- gaseous RuCl2(OH), name: dichloro(hydroxo)ruthenium: ωB97M-V//ωB97X-D3(BJ) (remark: not checked against measurements; a ground state's spin is unsure) first vertical ionization energy 9.73 eV, adiabatic ionization energy (AIE) 9.28 eV, vertical electron affinity 2.65 eV, EA_ad 3.10 eV
- gaseous AsH(SiH3), name: hydrido(silyl)arsenic: r2SCAN-D4//ωB97X-D3(BJ) (remark: not checked against measurements) first vertical ionization energy 9.20 eV, adiabatic ionization potential with rearrangement of the cation 8.13 eV, vertical electron affinity 1.55 eV, EA_ad 1.71 eV, anion VDE 1.81 eV
- gaseous ZrCl3(OCH2CF3), name: trichloro(2,2,2-trifluoroethoxo)zirconium: PBE0-D3(BJ)//ωB97X-D3(BJ) (remark: not checked against measurements) first vertical ionization energy 11.12 eV, adiabatic ionization potential with rearrangement of the cation 10.46 eV, vertical electron affinity 0.53 eV, EA_ad 1.28 eV, anion VDE 2.28 eV
- gaseous PdCl2(PMe3), name: dichloro(trimethylphosphine)palladium: r2SCAN-D4//ωB97X-D3(BJ) (remark: not checked against measurements) first vertical ionization energy 8.30 eV, adiabatic ionization energy (AIE) 8.18 eV, vertical electron affinity 1.28 eV, EA_ad 1.85 eV, anion VDE 2.31 eV
- gaseous GaF3(NHMe2), name: (dimethylamine)trifluorogallium: PBE0-D3(BJ)//ωB97X-D3(BJ) (remark: not checked against measurements) first vertical ionization energy 11.64 eV, adiabatic IE to a weakly bound cationic complex of fragments 9.38 eV, AEA (anion consists of loosely bound fragments) 0.43 eV, vertical detachment energy (VDE) of the anion as a loosely bound fragment complex 3.58 eV
- gaseous SnMe2(NH2), name: amidodimethyltin: CCSD(T)//ωB97X-D3(BJ) (remark: not checked against measurements) first vertical ionization energy 7.02 eV, adiabatic ionization energy (AIE) 6.20 eV, vertical electron affinity 1.04 eV, EA_ad 1.70 eV, anion VDE 2.27 eV
- gaseous Hdmpd, name: 2,4-dimethyl-1,3-pentadiene: ωB97M-V//ωB97X-D3(BJ) first vertical ionization energy 8.33 eV, adiabatic ionization energy (AIE) 7.82 eV
- gaseous Fe(acac)2, name: bis(acetylacetonato)iron: B2GP-PLYP-D3(BJ)//ωB97X-D3(BJ) (remark: not checked against measurements) first vertical ionization energy 7.27 eV, adiabatic ionization energy (AIE) 6.82 eV, EA_ad -0.06 eV